Calculated properties

At the DFT-r2SCAN level, tetragonal Li$_5$HCl$_4$ (space group I4/mmm) (+2% axial strain in the [110] direction) shows a volume of 15.5 Å³/atom.